DFT results

oxygen vacancy (V_O) close to the interface between amorphous SiO₂ and amorphous InGaZnO₄ (model 2), 5.7 Å into the amorphous SiO2 from interface 2 by TASK (remark: one site in one model; a metastable level in HSE06; a lower state of another sort isn't counted; the same calculation in HSE06 missed its lab check) -> transition level above valence band of amorphous InGaZnO4 (+2/+1) 1.65 eV